## rock-salt RbBr (space group Fm-3m), +3% biaxial strain in the (110) plane
PBEsol results
hole mass (harmonic mean over directions): 1.369 m_e
energy relative to the unstrained cell: 3.591 meV/atom
mean in-plane stress, positive in tension: 0.680 GPa

## GeSiN2O (space group Cm), +1.5% [100] uniaxial strain
PBEsol results
remark: doubtful
hole mass (harmonic mean over directions): 2.723 m_e

## BiAsN2F2 (space group C2/c), under +4.5% shear between [001] and [010]
PBE+D3 results
remark: doubtful: the k-points may have missed a band edge, or a crossing of bands
hole mass (harmonic mean over directions): 0.738 m_e

## GeSSe (space group Cc)
PW91 results
remark: doubtful
hole mass (harmonic mean over directions): 0.944 m_e

## GeSi7 (space group Cm), under biaxial strain of +3.6% in the (001) plane, other dimensions fixed
PBEsol results
remark: doubtful: the gap is so narrow that the bands may be inverted
hole mass (harmonic mean over directions): 0.184 m_e

## gamma-Si3N4 (space group Fd-3m), +1.6% biaxial strain in the (110) plane
r2SCAN+D3(BJ) results
hole mass (harmonic mean over directions): 0.737 m_e

## Pb2GeSiO8 (space group P-4m2)
LAK results
remark: doubtful
hole mass (harmonic mean over directions): 4.211 m_e

## InGa3Al2N6 (space group R3), +3% biaxial strain in the (0001) plane, other dimensions held
LDA results
hole mass (harmonic mean over directions): 0.451 m_e

## Ge2SSe (space group P21/m), under biaxial strain of +1.2% in the (001) plane
rev-vdW-DF2 results
hole mass (harmonic mean over directions): 0.629 m_e
energy relative to the unstrained cell: 1.684 meV/atom
mean in-plane stress, positive in tension: 1.081 GPa

## Mg3ZnO4 (space group Cmmm), -1.6% [010] uniaxial strain
PBE results
remark: doubtful
hole mass (harmonic mean over directions): 1.305 m_e

## TaVO5 (space group P2/m), at 5 GPa
LDA results
remark: doubtful
hole mass (harmonic mean over directions): 1.950 m_e

## alpha-MoO3 (space group Pnma), +5.4% shear strain between [010] and [100]
rev-vdW-DF2 results
hole mass (harmonic mean over directions): 1.662 m_e
energy relative to the unstrained cell: 4.524 meV/atom
shear stress: 2.086 GPa